amorphous multicomponent oxide with In, Ga and Zn cations in a mole ratio of 4:2:3, Ga atom (with a share of the trapped electrons; neighbours O at 1.82, 1.84 and 1.90 Å; nearest metal In at 2.90 Å; 1.59 Å from the defect) at an O vacancy (charge 0; the missing O was bonded to 2 In and 1 Ga; nearest metals Ga at 1.6 Å, In at 1.8 Å, In at 1.9 Å, In at 3.1 Å and Ga at 3.3 Å) by HSE06 ΔSCF on r2SCAN geometries (remark: not checked against measurements; a learned potential made the glass) => XPS chemical shift ΔEb of the Ga 2p level relative to its mean in the defect-free film -0.03 eV
Si(001)-(2×1):H surface, apart from the reacting sites, reaction SiH3Cl(g) → SiH3* + Cl* (dissociative adsorption; SiH3 goes to the Ge atom and Cl to the Si atom) at neighbouring atoms of two dimers in one row (bare Si and bare Ge), surface cell area 2.36 nm² by transition-state theory on HSE06-D3(BJ)//r2SCAN+rVV10 (remark: r2SCAN+rVV10 missed its lab check on barriers) => log10 of the gas-surface reaction rate in s⁻¹ per free site at a reactant gas pressure of 1 Torr and 400 °C 4.2, log10 of the gas-surface reaction rate in s⁻¹ per free site at a reactant gas pressure of 1 Torr and 600 °C 3.7, log10 of the gas-surface reaction rate in s⁻¹ per free site at a reactant gas pressure of 1 Torr and 800 °C 3.5, log10 of the gas-surface reaction rate in s⁻¹ per free site at a reactant gas pressure of 1 Torr and 1000 °C 3.4, log10 of the rate constant in s⁻¹ from the adsorbed state at 400 °C 10.5, log10 of the rate constant in s⁻¹ from the adsorbed state at 600 °C 11.0
w-GaN:Sc with Sc at 41.7% of cation sites, (0001) growth plane, -3% biaxial strain, disorder represented by a single quasi-random Ga28Sc20N48 supercell by r2SCAN+rVV10 (remark: not checked against measurements) => piezoelectrically stiffened longitudinal sound velocity along the c axis 7.62 km/s
porous OSG (SiCOH) network of composition Si27C18O45H54 with three Si atoms for every two methyl groups, reaction Si-O + NH3 → Si-NH2 + H-O of one molecule with one Si-O bond, representative scissile bond of 1.63 Å, attacked Si center 4-fold coordinated by O, departing O 2-fold by Si with a bond angle of 137° by r2SCAN+rVV10 (remark: this method missed its lab check on reaction energies; the glass is a bond-switching model) => energy of reaction from the separated gas molecule and glass, negative when energetically favored 0.43 eV